First-principles data

formula  case  method  remark  Pt 4f7/2 binding energy (referenced to the Fermi level, calibrated to one measured line) [eV]  XPS chemical shift of Pt 4f7/2 from the substrate component [eV]  Pt 4f7/2 core-level shift excluding final-state screening, relative to the same line of the substrate [eV]  screening component of the substrate-referenced platinum 4f7/2 binding-energy shift [eV]
bare Pt(111) slab  surface Pt atom (bonded to 9 Pt, and to C of the adsorbate; 0.2 Å above the adsorbate-free surface's top heavy atom) beside the adsorbed product of the step InMe3 → InMe2* + Me*, adsorbate coverage of 0.94 per nm²  r2SCAN ΔSCF on r2SCAN+rVV10 geometries  its lab check passed, but had no case like this; the program warned about the relaxation's electronic state; the product may have lower forms  71.54  0.48  0.01  0.47